{"compound": "BBiCrPTe6", "space_group": "P1", "method": "r2SCAN+rVV10", "formation energy [eV per atom]": -0.18}